First-principles data

formula	system	method	remark	formation energy E^f[X^q] of the lowest-energy site, q = +2 [eV]	formation energy E^f[X^q] of the lowest-energy site, q = 0 [eV]
an O vacancy in amorphous InGaZnO4 (cooled at 270 K/ps)	168-atom sample no. 4, Fermi level at the conduction band minimum, against ½O2	HSE06 (relaxed in HSE06)	a learned potential made the glass; not checked against measurements	1.80	2.53